Compound, Functional, Result
arsenic incorporated in the film on the silicon site surrounded by 4 cobalt and 2 silicon atoms (site 2) in sample 1 of silicon contacted with amorphous Co₀.₅₀Si₀.₅₀, HSE06 + SOC, segregation energy E_seg from the bulk -0.47 eV; electron Schottky barrier shift ΔφBn -0.04 eV
"P diffusion via the O-Si⁴⁺-O pathway in amorphous SiO₂ (model D, site 128, Si-O-Si bond angles of 150° and 133°)", HSE06, energy of formation relative to the atom in the silicon crystal 4.53 eV; total-energy change for the migration step -1.85 eV; diffusion barrier 1.90 eV
Cu Σ5(210) GB with S inserted into cavity 1, "r²SCAN (our DFT code, on a learned potential's structure, grain ang: 16, mesh ang: 48, relaxed ang: 11)", segregation energy normalised per defect -1.20 eV; grain boundary excess energy -0.34 J m-2
"interfacial O-Si⁴⁺-O hop of Ge in Si(110)/SiO₂ (model D, site 28, θ(Si-O-Si) = 158°, 135°)", "r²SCAN (VASP, on a learned potential's structure, mesh: 2)", total-energy change for the migration step -0.830 eV
"Ru GB (101̄4) with interstitial impurities (N at site 1, O at site 3)", "LDA (CP2K, on a learned potential's structure)", specific resistance AR 0.723 fΩ m²
Σ = 17 (410) boundary in copper, "r²SCAN (CP2K, on a learned potential's structure, mesh ang: 28, transmission mesh ang: 130)", specific resistance AR 0.128 fΩ m²
"In_Ge defect with 4 Ti, 2 Ge and 1 Si neighbours in amorphous Ti₀.₅₀(Si,Ge)0.50 at its contact with the Si₀.₅Ge₀.₅ substrate (site 11, wide sample 4)", "r²SCAN (VASP, relaxed)", segregation energy E_seg from the bulk -0.91 eV; electron Schottky barrier shift ΔφBn 0.016 eV; volume change on adding the dopant 6.16 Å3
"B migration along Se–Si⁴⁺–O (Se substituting for O) at the Si(001)/SiO₂ interface (model B, around site 27, Si–O–Si angles 153° and 144°)", "r²SCAN (VASP, relaxed, force limit: 0.015, spin orbit: False)", total-energy change for the migration step 1.22 eV
vacancy-containing Ru (112̄4) grain boundary (large-volume Ru site vacant), "LDA (CP2K, on a learned potential's structure, grid ry: 600, mesh ang: 28, transmission mesh ang: 130)", specific resistance AR 0.635 fΩ m²
O_ads on Rh(111) covered with one monolayer of Al (strain = +0.7%), "r²SCAN (VASP, four layers)", adsorption energy of atomic oxygen at 1/4 monolayer coverage -4.90 eV; ω⊥ of adsorbed O at θ = 1/4 ML 494 cm^-1
"indium dopant replacing silicon at site 4 of atomic plane 3 (coordinated by 4 Si) at the interface between silicon and amorphous Ti₀.₃₃Si₀.₆₇, sample 2", "r²SCAN (VASP, unrelaxed, k points: 4, spin orbit: False)", segregation energy E_seg from the bulk -0.9 eV; electron Schottky barrier shift ΔφBn 0.470 eV
Σ = 17 (530) boundary in molybdenum, "LDA (VASP, on a learned potential's structure, mesh ang: 36)", grain boundary excess energy 2.029 J m-2
oxygen on a monolayer of W on Os(0001), the mean of r²SCAN and BEEF-vdW, adsorption energy of atomic oxygen at 1/4 monolayer coverage -4.19 eV; O adsorption energy (θ = 1/4 → 1/2 ML) -4.27 eV; energy of adsorption of additional oxygen from 1/2 up to 1 monolayer coverage -3.83 eV; ΔΦ at 1/4 ML -0.24 eV; ω⊥ of adsorbed O at θ = 1/4 ML 544 cm^-1; ΔE for exchanging the top two layers in the presence of oxygen 0.63 eV atom⁻¹
"Si-site B at the junction of amorphous Ti₀.₅₀Si₀.₅₀ with Si (sample no. 4, layer 1, site no. 1, local environment: 1 Ti, 4 Si)", HSE06 + SOC, segregation energy E_seg from the bulk -0.81 eV; electron Schottky barrier shift ΔφBn 0.08 eV
a Σ11(113) grain boundary in Rh with P in hole 1, "r²SCAN (our DFT code, on a learned potential's structure, grain ang: 18, mesh ang: 48, relaxed ang: 10)", segregation energy normalised per defect -0.91 eV; grain boundary excess energy -0.69 J m-2
"tin dopant replacing silicon at site 1 of atomic plane 2 (coordinated by 4 Si) at the interface between silicon and amorphous Mo₀.₃₃Si₀.₆₇, sample 3", HSE06 + SOC, segregation energy E_seg from the bulk -0.23 eV; electron Schottky barrier shift ΔφBn -0.047 eV
oxygen adsorbed on +2%-strained Pt(111) after dosing 1000 L O₂ at 250 K, r²SCAN (VASP), "differential O adsorption energy at the final coverage -1.37 eV; E_ads,avg(O) -1.36 eV"
"Al-on-Ge defect in atomic layer 5 (site 3, next to 1 Ge and 3 Si atoms) of the Si₀.₅Ge₀.₅/amorphous Ti₀.₅₀(Si,Ge)0.50 junction, sample 4", "r²SCAN (VASP, relaxed, k points: 4)", segregation energy E_seg from the bulk -0.23 eV; electron Schottky barrier shift ΔφBn 0.730 eV; volume change on adding the dopant -0.560 Å3
"arsenic dopant replacing silicon at site 4 of atomic plane 4 (coordinated by 4 Si) at the interface between silicon and amorphous Ti₀.₅₀Si₀.₅₀, sample 14", HSE06 + SOC, segregation energy E_seg from the bulk -0.43 eV; electron Schottky barrier shift ΔφBn -0.510 eV
"B hopping along Si¹⁺-O-Si⁴⁺ at a thick Si(001)/SiO2 interface, model C (across 19: Si-O-Si 144°)", HSE06, energy of formation relative to the atom in the silicon crystal 2.99 eV; total-energy change for the migration step 0.490 eV; diffusion barrier 1.40 eV
O-covered V(110) under a strain of -3%, "BEEF-vdW (VASP, free layers: 3, k points: 12, layers: 6)", adsorption energy of atomic oxygen at 1/4 monolayer coverage -4.82 eV; O adsorption energy (θ = 1/4 → 1/2 ML) -4.02 eV
the insertion of SiH2 into H3Si-GeH3, CCSD(T) at the basis limit, energy barrier of the insertion reaction 9.29 kJ/mol; reaction energy ΔE -229.73 kJ/mol
O on Rh–Ru–Rh(111), "r²SCAN (VASP, four layers)", adsorption energy of atomic oxygen at 1/4 monolayer coverage -1.97 eV; O adsorption energy (θ = 1/4 → 1/2 ML) -1.27 eV
"in-film Se-on-Si substitution with 7 Ti and 2 Si neighbours at the a-Ti₀.₅₀Si₀.₅₀-on-Si contact (site 6, wide sample 3)", HSE06 + SOC, segregation energy E_seg from the bulk -1.27 eV; electron Schottky barrier shift ΔφBn 0.048 eV